| Compound | Space group | System | Method | Remark | Isotropic ¹⁷O hyperfine coupling a [MHz] | Axial ¹⁷O hyperfine coupling b (A∥ = a + 2b) [MHz] | Quadrupole coupling eQVzz/h of ¹⁷O [MHz] | Net spin on the atom (in its Voronoi cell) [electrons] |
|---|---|---|---|---|---|---|---|---|
| α-quartz SiO2 | P3221, #154 | tin atom occupying a silicon lattice site, charge -1, spin 1/2, about C1 symmetry, nucleus: O with 1 Si at 1.59 Å and 1 Sn at 2.03 Å, 2.03 Å from the atom with the most spin | PBEsol on HSE06 geometries | a lower, rearranged state exists | -114 | -27.7 | 3.47 | 0.180 |
| monoclinic HfO2 | P21/c, #14 | lanthanum atom occupying a hafnium lattice site, charge +1, spin 1, about C1 symmetry, nucleus: O with 3 Hf at 2.08 to 2.25 Å and 1 O at 2.29 Å, 2.29 Å from the atom with the most spin | PBEsol on HSE06 geometries | a lower, rearranged state exists | -14.7 | -27.3 | -5.32 | 0.355 |